m-hafnium(IV) oxide, O monovacancy neighboring a Sr-on-Hf substitution, O site in a shell of 3 Hf, mean radius 2.08 Å, charge states -1 and -2 with net moments of 1 μB and 0 μB respectively | DD-r2SCAN (remark: such values missed their lab check) | photon energy of vertical emission on electron capture at charge -1, if radiative 0.14 eV | vertical optical ionization energy, electron to the conduction band, initial charge state -2 2.14 eV